Simulation summary

## In2Al3P4Sb [Cm], (010) surface, 8.2 Å film
DFT (r2SCAN) results
EA: 4.0 eV

## orthorhombic Ti3Nb3C2 [Pmm2, #25]
hybrid DFT (HSE06) results
calculated energy band gap: 0.0 eV

## La3Pd2Sn4 [C2/m]
PET-OMat-S (machine-learned potential) results
lowest zone-center optical phonon frequency (negative if imaginary): 33.10 cm^-1

## tetragonal Zr4AuAs [P4/mcc, #124], (101) surface, film 4.2 angstroms in thickness
DFT-PBEsol results
surface formation energy: 1.7 J/m2

## gurimite (Ba3V2O8), Ir_V, 1 in every 8 substituted
hybrid DFT (HSE06) results
calculated E_gap (HOMO-LUMO): 2.959 eV

## tetragonal MnAu5Al [P4/mmm, #123], Re_Mn, 1 in every 4 substituted
BEEF-vdW results
remark: doubtful: it includes the strain energy of another functional's geometry
substitutional energy: 3.2 eV

## Co2Al5 [P63/mmc], Pd substituting for Al (next to 6 Al and 6 Co), 1 in 20
hybrid DFT (HSE06) results
substitutional energy: 0.4 eV

## Zr2O [P42/mnm], (001) surface, 4.9 Å film
DFT-PBEsol results
N(E) within ~0.2 eV of EF: 0.750 states/eV per atom

## TaW3Se5Te3 [P3m1], neutral Te vacancy (site 1 of 3), 48-atom cell
MVS results
remark: doubtful: the cells may differ in a second way, such as a distortion that only some of them made, so their differences needn't come from the stated change
N(E) within ~0.4 eV of EF: 0.236 states/eV per atom

## rhombohedral Mg3RuO6 [R-3, #148], Mn_Ru (site 2 of 2), 1 in every 4 substituted
DFT (r2SCAN) results
N(E) within ~0.4 eV of EF: 0.339 states/eV per atom
spin polarisation in the vicinity of the Fermi level: 83.05 %
net μ_spin per cell: 7 μB
maximum site-projected spin moment: 2.509 μB

## SrAlSi2 [P-3m1], neutral Sr vacancy, 32-atom cell, from the pure elements
r2SCAN+SOC results
formation energy: 3.2 eV

## tetragonal MgRh3In2 [P4/mmm, #123]
hybrid DFT (HSE06) results
N(E) within ~0.2 eV of EF: 0.155 states/eV per atom

## Li3AlGa2O6 [Cm], (010) surface, 4.6 Å film
hybrid DFT (HSE06) results
EA: 3.3 eV

## trigonal In5GaN5Sb [P3m1, #156], V_N[0] (site 2 of 5), 36 atoms per supercell
hybrid DFT (HSE06) results
N(E) within ~0.4 eV of EF: 0.116 states/eV per atom

## orthorhombic In4Ga3P6As [Imm2, #44], V_In[0] (site 2 of 4), 28 atoms per supercell
DFT-PBEsol results
maximum site-projected spin moment: 0.146 μB

## orthorhombic NbCo [Pnma, #62], (010) surface, film 5.9 angstroms in thickness
mBEEF results
N(E) within ~0.2 eV of EF: 1.003 states/eV per atom